First-principles data

- Sr3Bi2 [R-3c], Se substituting for Bi, 1 in 12: PBEsol (remark: doubtful: the moment doesn't fit the electron count, so bands are partly filled on this k-mesh) net magnetic moment of the simulation cell (spin only) 0.778 μB, maximum local spin moment 0.029 μB
- LaPdHg [P31m], Zn substituting for Pd (next to 6 Hg and 3 La), 1 in 9: HSE06 substitution energy 0.89 eV
- CoFe [P-6m2], substitutional Al on the Fe site (Al_Fe), 1 in every 18 substituted: r2SCAN D(E) averaged from about 0.4 eV below to about 0.4 eV above EF 0.996 states/eV per atom, spin polarization near EF -71.36 %, maximum local spin moment 2.866 μB
- Ag6Al2La [P4/mmm]: r2SCAN unit-cell parameter a 4.560 angstrom, c-axis length 8.537 angstrom
- BaHfNaNbO6 [F-43m], substitutional W on the Nb site (W_Nb), 1 in every 4 substituted: PBEsol (remark: doubtful) substitution energy 2.35 eV
- Cu4S4Zr [I-42m]: r2SCAN calculated band-gap energy 1.93 eV
- C4MnN6 [P4_2/mnm], substitutional B on the C site (B_C), doped with 6.25% boron: HSE06 (remark: not the ground state) calculated widest band gap in the vicinity of the Fermi level 3.047 eV, calculated E_gap (HOMO-LUMO) 3.047 eV, net magnetic moment of the simulation cell (spin only) 19 μB, maximum local spin moment 4.426 μB
- (100)-oriented IrTi4Zr surface [C2/m], 4.0 Å thick film: PET-OMat-S (machine-learned potential) E_surf 2.02 J/m²
- FeBi2 [I4/mcm]: PET-OMat-S (machine-learned potential) bulk modulus K 69 GPa
- C2Mg [P4_2/mnm]: DD-RSH-CAM calculated widest band gap in the vicinity of the Fermi level 4.896 eV, calculated E_gap (HOMO-LUMO) 4.896 eV
- (11-20)-oriented N4Nb2TaV surface [P3m1], 7.2 Å thick film: optPBE-vdW D(E) averaged from about 0.2 eV below to about 0.2 eV above EF 0.460 states/eV per atom, spin polarization near EF -13.89 %, maximum local spin moment 0.732 μB
- B8HfNb4Ta [C2/m]: r2SCAN optical reflectivity at a wavelength of 589 nm 52.99 %, n at 589 nm 3.321, n at 193 nm 2.079, k at 193 nm 2.162